DFT results

Formula, Symmetry, Method, Remark, "Energy of mixing ΔE_mix (reference states: Ni₃Ge and Ni₃Zn, both in space group Pm3̄m) [meV/atom]"
cubic Ni₁₂Zn₃Ge, "Im3̄m, cubic", r2SCAN, doubtful: it includes the strain energy of another functional's geometry, -0.199